Calculated properties

With r2SCAN ΔSCF on HSE06 geometries, we obtain for an added As atom (bonded to 3 Si at 2.39 to 2.42 Å; 0.5 Å into the Si from the interface) at a Si dangling bond (backed by three Si, a model of the Pb1 centre) with As in place of the Si (charge 0; 0.5 Å into the Si from the interface) in a stack of SiO2 on Si(001) (remark: atoms' shifts narrowly missed their lab check; one small model of the interface) a difference of the As 3d binding energy from that of gaseous AsH3 (the solid's counted from the valence band maximum of Si, and the gas's from the vacuum level) of -8.06 eV.